Computed values

cubic CdF6He2Sn (space group Fm-3m) by EV93 (remark: doubtful) -> hole effective mass m_h* harmonically averaged over directions 1.053 m0
rhombohedral CaCdHP (space group R-3m) by GGA-PBEsol -> hole effective mass m_h* harmonically averaged over directions 0.297 m0, shear modulus (VRH average) 38.79 GPa, Hill-averaged Young's modulus 94.62 GPa, c11 120.2 GPa, c12 40.29 GPa
trigonal InPSr (space group P3m1) by r²SCAN -> hole effective mass m_h* harmonically averaged over directions 0.228 m0
orthorhombic Cl4In3O4V (space group Fmm2) by BEEF-vdW (remark: doubtful) -> hole effective mass m_h* harmonically averaged over directions 3.264 m0
orthorhombic LuMgNO (space group Pmma) by r²SCAN -> hole effective mass m_h* harmonically averaged over directions 0.499 m0
CuSbS4 (space group C2/c) by LDA (remark: doubtful: the gap is so narrow that the bands may be inverted) -> hole effective mass m_h* harmonically averaged over directions 0.818 m0
monoclinic Ba2O7V2 (space group C2/m) by vdW-DF-C09 -> hole effective mass m_h* harmonically averaged over directions 2.485 m0
monoclinic Ge2P3SbZn2 (space group C2) by r²SCAN -> hole effective mass m_h* harmonically averaged over directions 0.184 m0
trigonal GeI6RbSb (space group P312) by r2SCAN+SOC -> hole effective mass m_h* harmonically averaged over directions 3.468 m0
monoclinic Al4Ge3P4Si (space group Cm) by r²SCAN -> hole effective mass m_h* harmonically averaged over directions 0.226 m0, highest Γ-point phonon frequency of the simulation cell 441.7 cm^-1, energy of mixing ΔE_mix (reference states: AlSiP and AlGeP, both in space group R3m) 8.687 meV atom⁻¹
triclinic Cd3Mg2Se4Te2Zn (space group P1) by GGA-PBEsol (remark: doubtful) -> hole effective mass m_h* harmonically averaged over directions 0.259 m0
monoclinic Br3Cd2Cl3 (space group C2) by GGA-PBEsol -> hole effective mass m_h* harmonically averaged over directions 2.257 m0, highest Γ-point phonon frequency of the simulation cell 268.2 cm^-1, energy of mixing ΔE_mix (reference states: CdBr3 and CdCl3, both in space group C2) -13.80 meV atom⁻¹
Cd4Zn2Se2Te3S (space group P1) by GGA-PBEsol -> hole effective mass m_h* harmonically averaged over directions 0.204 m0, shear modulus (VRH average) 17.68 GPa, Hill-averaged Young's modulus 47.50 GPa, highest Γ-point phonon frequency of the simulation cell 282.6 cm^-1, energy of mixing ΔE_mix (reference states: Cd2ZnSeTe2 and Cd2ZnSeS2, both in space group Cmc21) 9.522 meV atom⁻¹, VRH Poisson's ratio 0.344
CdGaAsS (space group R3m) by LDA -> hole effective mass m_h* harmonically averaged over directions 0.100 m0, shear modulus (VRH average) 31.16 GPa, Hill-averaged Young's modulus 81.74 GPa, c11 119.3 GPa, c12 49.13 GPa
tetragonal BrCa2ClO2Zn (space group I4mm) by vdW-DF-C09 -> hole effective mass m_h* harmonically averaged over directions 0.700 m0
monoclinic AsB4NP2 (space group Cm) by r²SCAN -> hole effective mass m_h* harmonically averaged over directions 0.263 m0
tetragonal AsKNa2O4 (space group I-42m) by HSE (remark: doubtful) -> hole effective mass m_h* harmonically averaged over directions 4.669 m0
rhombohedral AsScSeZn (space group R3m) by optB88-vdW -> hole effective mass m_h* harmonically averaged over directions 1.580 m0
tetragonal AgIn2LiS4 (space group I-4) by r2SCAN+D3(BJ)-ATM -> hole effective mass m_h* harmonically averaged over directions 0.560 m0
cubic F6HgIn2Mn (space group Fm-3m) by r²SCAN -> hole effective mass m_h* harmonically averaged over directions 2.032 m0, maximum site-projected spin moment 2.688 Bohr magnetons
triclinic GaGeKS3Se (space group P1) by HISS (remark: doubtful) -> hole effective mass m_h* harmonically averaged over directions 2.085 m0
NaH2I (space group Pmmn) by GGA-PBEsol (remark: doubtful) -> hole effective mass m_h* harmonically averaged over directions 1.229 m0
rhombohedral C3Ga4 (space group R-3m) by r2SCAN+D3(BJ)-ATM -> hole effective mass m_h* harmonically averaged over directions 0.370 m0
triclinic O11Sc2Si3Sn (space group P1) by r2SCAN+D3(BJ) (remark: doubtful) -> hole effective mass m_h* harmonically averaged over directions 5.113 m0
orthorhombic Cd2SeTe3Zn2 (space group Amm2) by r²SCAN -> hole effective mass m_h* harmonically averaged over directions 0.217 m0
tetragonal At2CsFr (space group P4/mmm) by optB86b-vdW (remark: doubtful) -> hole effective mass m_h* harmonically averaged over directions 0.853 m0
Sr2CaSe3 (space group P-3m1) by HLE17 -> hole effective mass m_h* harmonically averaged over directions 0.555 m0
monoclinic AlGaInP4Y (space group Pm) by r²SCAN -> hole effective mass m_h* harmonically averaged over directions 0.874 m0
monoclinic BaCdO6SrTe (space group Cm) by BLYP (remark: doubtful) -> hole effective mass m_h* harmonically averaged over directions 2.381 m0
SnPbTi2O6 (space group I4mm) by r²SCAN -> hole effective mass m_h* harmonically averaged over directions 0.673 m0, highest Γ-point phonon frequency of the simulation cell 845.8 cm^-1, energy of mixing ΔE_mix (reference states: PbTiO3 and SnTiO3, both in space group P4mm) -3.310 meV atom⁻¹
rock salt OSr, under 16 GPa by GGA-PBEsol (remark: doubtful) -> hole effective mass m_h* harmonically averaged over directions 0.898 m0
rhombohedral F6PbPt (space group R-3) by N12 -> hole effective mass m_h* harmonically averaged over directions 2.187 m0